{"compound": "TlHg2MnCl8", "space_group": "P-1", "method": "HSE06 hybrid DFT", "theoretical Eg [eV]": 2.26}
{"compound": "monoclinic lithium manganese neptunium chloride Li2MnNpCl8", "space_group": "P2/m, monoclinic", "method": "r2SCAN+U+rVV10", "volume [Å^3/atom]": 23.3}
{"compound": "hexagonal F1 La1 O3 Si1", "space_group": "P-62c, hexagonal", "method": "HSE06 hybrid DFT", "theoretical Eg [eV]": 7.34}
{"compound": "ScGa2", "space_group": "P6/mmm", "method": "r2SCAN meta-GGA", "L*": 78, "CIELAB a*": 2, "yellowness (b*)": -2, "metric chroma C*ab": 2}
{"compound": "needle-like SrHfSe3", "space_group": "Pnma", "method": "r2SCAN+rVV10 shifted to the HSE06 gap", "theoretical excess of the optical onset over the energy gap [eV]": 0.07, "direct absorption onset at α = 10 μm⁻¹ [eV]": 2.16, "direct absorption coefficient at 589 nm [per μm]": 7.2, "limiting efficiency of a 0.5-micrometre-thick solar cell based on the direct absorption spectrum [%]": 25.3}
{"compound": "orthorhombic Mo1 O8 P2", "space_group": "Pnma, orthorhombic", "method": "r2SCAN meta-GGA", "mean Bader basin volume V_Bader of Mo [Å³]": 8.7, "mean Bader basin volume V_Bader of P [Å³]": 2.8, "mean Bader basin volume V_Bader of O [Å³]": 15.3}
{"compound": "monoclinic S2 Se3 Te1 Y6", "space_group": "C2/m, monoclinic", "method": "r2SCAN meta-GGA", "fraction of daylight transmitted by a 10-nm-thick film [%]": 64, "width of the photon-energy range with hyperbolic dispersion [eV]": 0.00, "average interband dielectric loss factor ε″ over the 800–2500 nm band": 25}
{"compound": "TiPdPt4", "space_group": "Cmmm", "method": "r2SCAN meta-GGA", "interband contribution to ε2 at 0.5 eV": 103, "interband contribution to ε2 at 0.75 eV": 54, "interband contribution to ε2 at 1 eV": 35, "interband contribution to ε2 at 1.25 eV": 37, "interband contribution to ε2 at 1.5 eV": 38, "interband contribution to ε2 at 2 eV": 42}
{"compound": "rhombohedral potassium lithium thallium fluoride KLi2TlF6", "space_group": "R3, rhombohedral", "method": "r2SCAN shifted to the HSE06 gap", "ordinary refractive index at 589 nm": 1.56, "nc(589 nm)": 1.53}
{"compound": "monoclinic potassium bismuth copper bromide KBiCuBr6", "space_group": "C2, monoclinic", "method": "r2SCAN+U+rVV10", "formation energy [eV per atom]": -0.92}
{"compound": "trigonal La-Ag-Au-Sn compound La2AgAuSn2", "space_group": "P3m1, trigonal", "method": "r2SCAN meta-GGA", "shear modulus G [GPa]": 36.6, "modulus of elasticity in tension [GPa]": 93.6, "Poisson's coefficient ν": 0.28, "mass per unit volume [g/cm³]": 8.55, "bulk modulus [GPa]": 65.7, "universal anisotropy index A^U": 0.67}
{"compound": "monoclinic Np1 P1 S1", "space_group": "Cm, monoclinic", "method": "r2SCAN meta-GGA", "magnetic moment per atom [μB per atom]": 0.00}
{"compound": "monoclinic CH8CuN2O5P2", "space_group": "C2/c, monoclinic", "method": "r2SCAN+rVV10", "main component Vzz of the EFG tensor at N [×10²¹ V/m²]": -7.71, "EFG asymmetry parameter η at the N site": 0.30, "absolute value of the nuclear quadrupole coupling constant of nitrogen [MHz]": 3.81, "highest nuclear quadrupole resonance frequency of nitrogen [MHz]": 3.15, "main component Vzz of the EFG tensor at Cu [×10²¹ V/m²]": -18.4, "EFG asymmetry parameter η at the Cu site": 0.09}
{"compound": "orthorhombic Sr-Pd-Sn compound Sr3Pd2Sn3", "space_group": "Cmcm, orthorhombic", "method": "r2SCAN meta-GGA", "DOS at EF [per eV per atom]": 0.75}
{"compound": "orthorhombic Hf-Mn-Al compound Hf3Mn2Al6", "space_group": "Pmmn, orthorhombic", "method": "r2SCAN meta-GGA", "maximum sphere-projected spin moment [μ_B]": 2.98, "energy of the lowest competing magnetic order relative to the lowest altermagnetic order [meV per magnetic atom]": -36}
{"compound": "NiRh3Se8", "space_group": "C2/m", "method": "r2SCAN+rVV10", "Ni 3d partial density of states at the Fermi level per eV per Ni atom": 0.18, "Rh 4d partial density of states at the Fermi level per eV per Rh atom": 0.44, "Se 4p partial density of states at the Fermi level per eV per Se atom": 0.48}
{"compound": "orthorhombic Rh-Pd-Ag compound RhPd4Ag", "space_group": "Fddd, orthorhombic", "method": "r2SCAN meta-GGA", "maximum ρλ over the transport axes [×10⁻¹⁶ Ω m²]": 19.7, "current spin polarization [%]": 25}
{"compound": "cubic gadolinium oxide", "space_group": "Ia-3, cubic", "method": "r2SCAN meta-GGA", "effective mass of electrons [m_0]": 0.64}
{"compound": "tetragonal zirconium titanium indium carbide Zr2TiInC", "space_group": "P4/mmm, tetragonal", "method": "r2SCAN meta-GGA", "Bader partial charge averaged over Zr sites [e]": 1.38, "Bader partial charge averaged over Ti sites [e]": 1.17, "Bader partial charge averaged over In sites [e]": -1.56, "Bader partial charge averaged over C sites [e]": -2.36}
{"compound": "YAu3Ga3", "space_group": "P21/m", "method": "r2SCAN meta-GGA", "L*": 81, "CIELAB a*": 1, "yellowness (b*)": 1, "metric chroma C*ab": 2}
{"compound": "hexagonal Au-Ga compound Au7Ga3", "space_group": "P63mc, hexagonal", "method": "r2SCAN meta-GGA", "DOS at EF [per eV per atom]": 0.29}
{"compound": "trigonal As1 Co1 O6 Ru1", "space_group": "P-31c, trigonal", "method": "r2SCAN+U", "bulk-to-shear modulus ratio": 2.01, "P-wave velocity VP [km/s]": 6.66, "transverse sound velocity [km/s]": 3.64, "mean sound speed [km/s]": 4.06, "Debye temperature TD [K]": 555, "κ_min [W/(m·K)]": 1.6}
{"compound": "orthorhombic Li2 O6 Pb1 Te1", "space_group": "Pnn2, orthorhombic", "method": "r2SCAN meta-GGA", "theoretical Eg [eV]": 2.03}
{"compound": "triclinic C15H15FN2O3", "space_group": "P-1, triclinic", "method": "r2SCAN+rVV10", "Bader partial charge averaged over C sites [e]": 0.39, "Bader partial charge averaged over H sites [e]": 0.07, "Bader partial charge averaged over O sites [e]": -1.22, "Bader partial charge averaged over N sites [e]": -1.30, "Bader partial charge averaged over F sites [e]": -0.69}